Simulation summary

When cubic SrF2 (Pnma symmetry before optimization) is calculated with PBEsol (remark: doubtful: a label or description may not fit the structure that was computed), the energy relative to the fluorite structure is -0.04 meV/atom.